Calculated properties

Q: What does r2SCAN+rVV10 give for an unsupported 6-cation-layer ZrO2 (110) slab cleaved from the tetragonal P42/nmc phase (3.6 × 3.6 × 5.2 Å cell setting, -1.5% equibiaxial strain, adsorbate-free) (remark: not checked against measurements)?
A: The relative energy of the identically strained bulk counterpart (unstrained monoclinic P21/c bulk taken as zero) is 82.3 meV per cation.